DFT-PBEsol run on FePtSi₂ (001) surface in P2₁, film 14.0 angstroms in thickness (remark: doubtful) finished: average nearest-neighbour interatomic distance = 2.344 Å, extent of the slab's atomic coordinates along the surface normal = 12.84 Å, minimum nearest-neighbour distance = 2.280 Å